First-principles data

rock-salt magnesium monoxide, complex of substitutional lithium on the magnesium site and substitutional gallium on the magnesium site, charge -1, spin 1/2, about C2v symmetry, nucleus: Mg with 6 O at 2.07 to 2.14 Å, 4.09 Å from the atom with the most spin, mean of 2 alike | PBEsol on HSE06 geometries (remark: this charge is never the stable one) | ²⁵Mg NQCC: -0.87 MHz | Voronoi atomic spin population ρ: 0.010 electrons